Simulation summary

GaYN2 (space group P3m1, #156) by PBEsol (remark: doubtful) -> hole mass (harmonic mean over directions) 1.654 m_e